Computed values

* intermetallic Ru2PtPdNi4 (Pmm2, orthorhombic), biaxial ε∥ = -1%, (010) plane: r2SCAN longest distance from Ni to its first shell of neighbours 2.700 Å, strain normal to the (010) plane 1.210 %
* intermetallic V2Sn (I4/mmm, tetragonal): mBEEF density of states within about 0.2 eV of the Fermi level 0.648 states/eV per atom, mean Fermi velocity 3.238 10⁵ m/s
* C14H12O8S4 (P-1, triclinic), +1% strain along [001], no Poisson relaxation: DD-r2SCANH calculated band gap 2.80 eV
* intermetallic Mn3Sn2 (Pnma, orthorhombic), biaxial ε∥ = -0.75%, (001) plane: HSE12 net moment 2.55 μB/atom
* double perovskite Ca2CoWO6, FM ordering: r2SCAN net moment 0.30 μB/atom
* CaYB2O6 (R-3, rhombohedral): r2SCAN volume 12.3 Å³/atom
* Sc4Te3Se (Cmmm), -1.2% uniaxial strain along [100]: LDA density of states within about 0.2 eV of the Fermi level 0.658 states/eV per atom
* zinc-blende MgTe: PBEsol mean electron mass 0.16 m_e
* NbCo3Si5 (niobium cobalt silicide) (I-4m2, tetragonal): SCAN+rVV10 volume 13.2 Å³/atom
* Ag2MnSO6 (R3, rhombohedral): r2SCAN energy of formation -1.03 eV/atom
* Fe4As3PSe4 (P-1, triclinic), P-1 ordering, 50% unlike pairs: HSE06 density 7.303 g/cm³, mean distance to the nearest neighbour 2.309 Å, lattice constant a 6.410 Å, lattice constant b 8.180 Å, lattice constant c 8.223 Å
* Ta (Fm-3m, cubic): EAM (force field) (remark: doubtful: the cell is unstable against strain in DFT) elastic constant C11 71.28 GPa, elastic constant C12 148.3 GPa, elastic constant C44 69.47 GPa